At the r²SCAN level, cubic SrCaAuBi (F$\bar{4}$3m) shows a volume of 29.5 Å³/atom.

According to r²SCAN, trigonal Nb$_{3}$Ti$_{2}$Mo$_{4}$ (P$\bar{3}$m1) has a volume of 16.4 Å³/atom.